At the r2SCAN level, In2GaAlN4 (Cm) shows a calculated band gap of 1.05 eV.
Experimentally, PbSe (Fm-3m) has a band gap of 0.26 eV (rocksalt, direct). At the PBEsol level, rock-salt PbSe (Fm-3m, #225) shows a calculated band gap of 0.16 eV.
At the PBEsol level, the (110) surface plane of MoPt2-type Pt2V (Immm, #71) (8.9 Å thick) shows a calculated band gap of 0.00 eV.
At the PBEsol level, the (110) surface of FeCo2NiB2 (Fmm2) (3.6 Å film) shows a calculated band gap of 0.00 eV.
According to GW (G₀W₀@PBE), monoclinic Al2GaInSe6 (Pm, #6) has a calculated band gap of 1.89 eV.
At the optB88-vdW level, a two-dimensional (2D) nanosheet of rhombohedral GeSb2S2Te2 (R3m, #160) (1 layer thick) shows a calculated band gap of 0.35 eV.
At the HSE06 level, the (10-10) surface plane of trigonal Sn2MgBr6 (P-31m, #162) (12.3 Å thick) shows a calculated band gap of 2.89 eV.
At the SCAN level, the (100) surface of Ge2Si (Pmn21) (7.8 Å film, hydrogen-capped) shows a calculated band gap of 1.42 eV.